Calculated properties

Q: What does harmonic transition-state theory on rev-vdW-DF2 give for CH3C(C)CHC(CH2)CH3* → CH3C(C)CHC(CH)CH3* + H* on Ru(0001) (remark: this method missed its lab check on barriers)?
A: The log10 of the rate constant of the forward reaction in s⁻¹ at 200 °C is 10.9, the log10 of the rate constant of the forward reaction in s⁻¹ at 300 °C is 11.3, the log10 of the rate constant of the forward reaction in s⁻¹ at 400 °C is 11.6 and the common logarithm of the rate constant of the back reaction in s⁻¹ per site, at 300 °C and unit coverages is 5.8.